First-principles data

## bare TiN(100), MoO2Cl2 adsorbed on a full inhibitor layer of 1,3-diisopropylimidazol-2-ylidene (bound by IiPr → C9H15N2* + ½ H2; 1.7 per nm²), 1.78 nm² cell, gas at 10 Pa
transition-state theory on r2SCAN+rVV10 results
remark: not checked against measurements; its electronic state is in doubt; with estimated vibrations
log10 of the equilibrium fractional coverage by the intact molecule at 400 °C, ignoring reactions: 0.0

## amorphous HfO2 with 6.7 F per nm², HfCl4 adsorbed, 1.19 nm² cell
r2SCAN+rVV10 results
remark: not checked against measurements; includes a rearrangement of the surface; one patch of a glass that a learned potential made; the slab has a lower form
energy change on adsorption of the intact molecule (negative if bound): -1.95 eV

## clean Ru(10$\bar{1}$0), reaction Hf(NMe2)4 → C8H23HfN4* + H* (by C-H scission; Hf(NMe2)4 = tetrakis(dimethylamido)hafnium) at a full inhibitor layer of (dimethylamino)trimethylsilane (bound by SiMe3(NMe2) → SiC5H14N* + ½ H2; 2.2 per nm²), 0.92 nm² supercell, gas pressure 10 Pa
transition-state theory on optB88-vdW//r2SCAN+rVV10 results
remark: not checked against measurements; crowded by its periodic images; its electronic state is in doubt; r2SCAN+rVV10's magnetism here may be an artefact; with estimated vibrations
Arrhenius E$_a$ of the reaction from the adsorbed state at 250 °C: 0.83 eV
log10 of the rate constant from the adsorbed state in s⁻¹ at 250 °C: 0.4

## α-cristobalite SiO$_2$(101) with 4.9 Q³ silanols per nm², (cyclopentadienyl)tris(dimethylamido)hafnium adsorbed, surface cell area 1.63 nm²
transition-state theory on ωB97M-V//r2SCAN+rVV10 results
remark: not checked against measurements
Arrhenius activation energy for molecular desorption (250 °C): 1.03 eV
common logarithm of k$_{des}$ in s⁻¹ for the molecularly adsorbed species leaving intact at 150 °C: 7.4
common logarithm of k$_{des}$ in s⁻¹ for the molecularly adsorbed species leaving intact at 250 °C: 9.8
common logarithm of k$_{des}$ in s⁻¹ for the molecularly adsorbed species leaving intact at 350 °C: 11.4
common logarithm of k$_{des}$ in s⁻¹ for the molecularly adsorbed species leaving intact at 450 °C: 12.5

## clean W(110), reaction MoF6 → MoF5* + F* at a full inhibitor layer of ethanol (bound by EtOH → C2H5O* + ½ H2; 6.7 per nm²), surface cell area 1.48 nm²
optB88-vdW//r2SCAN+rVV10 results
remark: not checked against measurements; from a constrained structure, not a true saddle; the top may be a constrained point on the way into the layer
ΔE‡ relative to the separated reactants: -0.98 eV
ΔE$_{TS}$, inhibited minus uninhibited surface, each at its best site: 1.73 eV